{"formula": "Rh4NiCo", "sg": "C2/m", "xc": "r2SCAN", "states at the Fermi level [per eV per atom]": 1.28}
{"formula": "InPdZr", "sg": "P-62m", "xc": "r2SCAN", "states at the Fermi level [per eV per atom]": 0.44}
{"formula": "BaSrBi", "sg": "P4/nmm", "xc": "r2SCAN+rVV10", "states at the Fermi level [per eV per atom]": 0.037}
{"formula": "BiAm3Ru4O14", "sg": "R-3m", "xc": "r2SCAN", "states at the Fermi level [per eV per atom]": 0.29}
{"formula": "Au5GaSb", "sg": "P4/mmm", "xc": "r2SCAN", "states at the Fermi level [per eV per atom]": 0.31}
{"formula": "Al3Cu2RhHf3", "sg": "P-62m", "xc": "r2SCAN", "states at the Fermi level [per eV per atom]": 0.58}
{"formula": "Ga2Ti5C3", "sg": "R-3m", "xc": "r2SCAN", "states at the Fermi level [per eV per atom]": 0.29}
{"formula": "Ag6MgSr2", "sg": "P-3m1", "xc": "r2SCAN", "states at the Fermi level [per eV per atom]": 0.44}
{"formula": "Zn2Au4CuSc", "sg": "R-3m", "xc": "r2SCAN", "states at the Fermi level [per eV per atom]": 0.32}
{"formula": "Sc2NiRh", "sg": "P4/mmm", "xc": "r2SCAN", "states at the Fermi level [per eV per atom]": 0.51}
{"formula": "YCu2S3", "sg": "C2/m", "xc": "r2SCAN", "states at the Fermi level [per eV per atom]": 0.53}
{"formula": "Mn2Ca2O5", "sg": "Ima2", "xc": "r2SCAN+U", "states at the Fermi level [per eV per atom]": 0.23}